First-principles data

r2SCAN meta-GGA gives Nb on Zn's site in wurtzite ZnO (P63mc) (charge +3) a distance of the niobium atom from its nominal lattice position of 0.06 Å.